Simulation summary

diamond cubic Si (space group Fd-3m), Zn on Si's site, neutral, 2 unpaired electrons, 1e20 defects/cm³ / r²SCAN + T-matrix and Boltzmann transport (remark: this method missed its lab check; leaves out scattering by the defect's spin or reorientation; rough, as its electronic state depends on the k-points; sensitive to a small gap between the defect's levels) / κ_lat at 300 K with the defects modeled as pure mass disorder: 112 W m-1 K-1 / lattice thermal conductivity at 300 K with defect scattering from force-constant changes only: 81.5 W m-1 K-1